DFT results

Formula, Symmetry, System, Theory, Result
rhombohedral Mn3Cu3Se8, No. 166, -, r2SCAN+rVV10, density of states within about 0.4 eV of the Fermi energy 0.495 states/eV per atom; spin polarization P close to the Fermi level 39.27 %; maximum site-projected spin moment 3.662 Bohr magnetons
WIrCo2, -, "(010)-oriented film, approximately 9 Å in thickness, {10-10}-oriented with respect to the parent hexagonal axes", hybrid DFT (HSE06), total magnetic moment per atom 0.78 μ_B/atom